1. Mo(110) with 0.9 F per nm² on its terrace, etch step *MoF3 + *F → MoF4(g) (the Mo is an adatom, and takes F from the terrace), 1.12 nm² cell: r2SCAN+rVV10 (remark: a structure isn't fully relaxed) Bader charge of the reacting F atom in the activated complex -0.75 e
2. gas-phase reaction e + ReOF2 → ReOF + F⁺ + 2e: r2SCAN-D4//ωB97X-D3(BJ) (remark: not checked against measurements) thermodynamic threshold energy at 0 K 23.13 eV
3. lone sodium (Na) atom on free-standing pristine monolayer h-BN, lattice stretched 4% in both in-plane directions: HSE06+rVV10 on r2SCAN+rVV10 geometries (remark: the same calculation in r2SCAN+rVV10 missed its lab check) −ΔE_ads at the most stable site, relative to the free atom 0.14 eV, saddle-point energy for permeation relative to the free atom 8.26 eV
4. the reaction BC* → B* + C* on Si-terminated IrSi(011) (axes b < a < c): rev-vdW-DF2 boron-carbon distance in the activated complex (bond being broken) 2.25 Å, modulus of the imaginary harmonic frequency of the transition structure on a rigid slab 65 cm-1, transition-state net Bader charge of the adsorbate -1.13 e, zero-point energy correction to the forward activation energy -0.06 eV
5. Cu(111) (clean) vs. a-SiO2 (4.1 OH nm⁻²), initial uptake of tetrakis(ethylmethylamido)hafnium after the inhibitor bis(dimethylamino)dimethylsilane (100 Pa; a layer with a one-molecule gap in each cell wherever it stays), precursor at 10 Pa: transition-state theory on rev-vdW-DF2//r2SCAN+rVV10 (no better than guessing on published processes) (remark: this method missed its lab check on sticking probabilities; first steps on ideal surfaces, not a film's selectivity; one patch of a glass that a learned potential made; the slab has a lower form; this approach missed its lab check on selectivity; uptake on Cu(111) may be too high; uptake on SiO2 may be too high) log10 of the uptake selectivity for Cu(111) over SiO2 (ratio of rates) at 150 °C 2.4, log10 of the uptake selectivity for Cu(111) over SiO2 (ratio of rates) at 250 °C 2.9
6. germanium, nearest-neighbor Al_Ge–P_Ge pair, at the measured lattice, charge 0, atom: Al with 1 P at 2.41 Å and 3 Ge at 2.45 to 2.46 Å, part of the defect: PBEsol ΔSCF on r2SCAN geometries (remark: such values missed their lab check, which had only other elements; one k-point can split like atoms by about 0.3 eV) Al 2p core-level shift with respect to Al_Ge in the -1 charge state 0.61 eV
7. gas-phase reaction ReF4 → ReF3 + F: ωB97M(2)//PBE0-D3(BJ) bond strength as the dissociation enthalpy at T = 298 K 450.2 kJ mol⁻¹
8. post-reaction complex for the gas-phase ligand metathesis AlF3 + SiH2Cl2 → AlClF2 + SiH2ClF, singlet: ωB97X-D3(BJ) Si–F separation for the bond created by the reaction 1.68 Å, Mayer bond order (MBO) of the Si–F bond created during the reaction 0.79